[vdW-DF2] AlNb₂C MAX phase (P6₃/mmc) (remark: the same as without the splitting, since it is a metal in vdW-DF2): highest phonon at Γ with LO-TO splitting = 573 cm⁻¹
[HSE06] rock-salt NaCl (Fm-3m): highest phonon at Γ with LO-TO splitting = 254 cm⁻¹, LO phonon at Γ = 254 cm⁻¹ [experiment: zone-centre LO phonon 264 cm⁻¹ (cubic)]
[r2SCANh] alpha-CsCl (Pm-3m): highest phonon at Γ with LO-TO splitting = 158 cm⁻¹, LO phonon at Γ = 158 cm⁻¹ [experiment: zone-centre LO phonon 165 cm⁻¹ (CsCl type, infrared reflectivity oscillator fit)]
[r2SCANh] zinc-blende CdTe (F-43m): highest phonon at Γ with LO-TO splitting = 164 cm⁻¹, LO phonon at Γ = 164 cm⁻¹ [experiment: zone-centre LO phonon 171 cm⁻¹ (sphalerite)]
[BLYP] rock-salt RbCl: highest phonon at Γ with LO-TO splitting = 155 cm⁻¹, LO phonon at Γ = 155 cm⁻¹ [experiment: zone-centre LO phonon 173 cm⁻¹ (NaCl structure, 80 K, inelastic neutron scattering)]
[r2SCANh] CsCl-type CsI (Pm-3m): highest phonon at Γ with LO-TO splitting = 85.5 cm⁻¹, LO phonon at Γ = 85.5 cm⁻¹ [experiment: zone-centre LO phonon 85 cm⁻¹ (CsCl type, infrared reflectivity oscillator fit)]
[B3LYP] zinc-blende BN: highest phonon at Γ with LO-TO splitting = 1309 cm⁻¹, LO phonon at Γ = 1309 cm⁻¹ [experiment: zone-centre LO phonon 1310 cm⁻¹ (cubic)]
[r2SCAN+D3] calcite-type FeBO₃ (remark: D3 may have made this false; with HSE06's ε∞): highest phonon at Γ with LO-TO splitting = 1384 cm⁻¹